Ca2HfPt4Ge3 in P-4m2 / r2SCAN / ħω_p (intraband, unscreened): 3.20 eV / minimum Drude plasma frequency over polarization directions: 3.03 eV / lowest plasmon frequency: 15.22 eV / percentage of solar radiation absorbed by an opaque slab: 49 % / daylight transmission at 10 nm thickness: 31 % / spectral extent of optical hyperbolicity: 0.00 eV